{"compound": "MgZn4S3Te2", "space_group": "Cm", "system": "neutral copper interstitial, calculated in a cell of 30 atoms", "method": "HSE06", "remark": "doubtful", "net magnetic moment of the simulation cell (spin only) [μB]": 0.500, "largest atomic spin magnetic moment [μB]": 0.048}
{"compound": "Ba4SrTe5", "space_group": "Fmmm", "method": "LDA", "computed widest gap in the density of states around EF [eV]": 1.495, "computed electronic gap between occupied and empty levels [eV]": 1.495}
{"compound": "Hf5SSe8Te", "space_group": "Cm", "system": "sheet, 1 layer", "method": "PET-MAD-S 1.6+D3(BJ) (machine-learned potential)", "E_f [eV per atom]": -1.4}
{"compound": "Ta-V-Sn compound Ta5VSn2", "space_group": "P-4m2", "system": "hafnium at the vanadium position, 1/4 substitution", "method": "HSE12s", "electronic DOS in a window of about ±0.4 eV centered on the Fermi energy [states/eV per atom]": 0.792}
{"compound": "Cs2PbF2Cl2", "space_group": "I4/mmm", "system": "(100) surface, 4.9 Å film", "method": "r²SCAN+SOC", "computed band gap [eV]": 4.3}
{"compound": "hafnium tantalum niobium nitride (HfTa2Nb3N6)", "space_group": "P-6m2", "system": "zirconium at the tantalum position, 1/8 substitution", "method": "PBEsol+DMFT", "largest local d moment surviving at long times in the paramagnet [μB]": 0.059, "largest instantaneous d-shell magnetic moment [μB]": 1.570}
{"compound": "Zr2Si", "space_group": "I4/mmm", "system": "(001) surface, 7.6 Å film", "method": "r2SCAN", "vacuum work function [eV]": 3.2}
{"compound": "Mo6IrPt", "space_group": "Pm-3", "system": "neutral Ir vacancy, 32-atom cell", "method": "r2SCAN", "electronic DOS in a window of about ±0.4 eV centered on the Fermi energy [states/eV per atom]": 0.960}